With PBE0, we obtain for Hg₂MgTe₄Zn (No. 160) a computed band gap of 1.3 eV.

Calculations on S₂SeTeZn₄ (No. 121) with PET-MAD-S 1.6 (machine-learned potential) yield a c44 of 40.84 GPa, a Hill-averaged Poisson ratio of 0.292, a longitudinal sound velocity v_l (polycrystalline) of 4.569 km/s, a S-wave velocity of the polycrystalline material of 2.475 km/s and a Debye temperature from elastic constants of 291.4 K.

With r²SCAN, we obtain for Hf2PdAg (P4/mmm) (on the lattice of Lu2PdAg) a computed band gap of 0.0 eV.

With r2SCAN+D4, we obtain for Ba₂H₆Zn (No. 164) a computed E_g (direct) of 2.118 eV.

Calculations on Ta2VN3 (P-62c) with HSE yield a lowest ω_opt(Γ) (< 0 if imaginary) of 156.8 cm-1.

Calculations on BrFILa (No. 160) with SevenNet-l3i5+D3(BJ) (machine-learned potential) yield a lowest ω_opt(Γ) (< 0 if imaginary) of 67.16 cm-1.

With MS2, we obtain for ClNaPbSe (No. 160) a conduction-band effective mass of 0.35 m_0.

Calculations on CNRuTi (No. 38) with r²SCAN yield a density ρ of 7.354 g/cc, an average distance from each atom to its closest neighbor of 2.074 Å, a length of lattice vector a of 2.865 Å, a lattice parameter b of 5.521 Å, a length of lattice vector c of 9.989 Å and a ⟨d⟩ from the Ti site to its 6 NNs of 2.175 Å.

With GGA-PBEsol, we obtain for CaY2F8 (C2/m) (remark: doubtful) a hole effective mass (harmonic mean over directions) of 6.287 m_0.

Calculations on AsV (No. 109) with optPBE-vdW (remark: without LO-TO splitting) yield a highest phonon wavenumber at q = 0 (without LO–TO splitting) of 286 cm-1.

Calculations on HfO₈Sr₂Zr₂ (No. 12) with HSE yield a cell volume per atom of 15 Å^3/atom.

With PET-MAD-S 1.6 (machine-learned potential), we obtain for AsMg₂PSr (No. 156) a lowest ω_opt(Γ) (< 0 if imaginary) of 115.7 cm-1.